DFT results

bismuthinite (Bi2S3), based on the r²SCAN-rVV10 crystal structure by RPA → cohesive energy 3.08 eV per atom; vs experiment: cohesive energy = 1393.7 kJ/mol, or 2.8889 eV per atom (298.15 K, enthalpy of atomisation at 298 K)
ilmenite NiTiO3 in R-3 by revPBE → static dielectric constant 24; vs experiment: static permittivity = 17.8 (ceramic, microwave frequency (GHz))
Sc3CrO6 in R-3 by HSE → formation energy -3.4 eV/atom
cubic Laves phase GdFe2 by AM05 → volume 15 Å³/atom